WC predicts that Y3AuZn2 (P-3m1) has a DOS near E_F (about ±0.4 eV) of 0.852 states/eV per atom.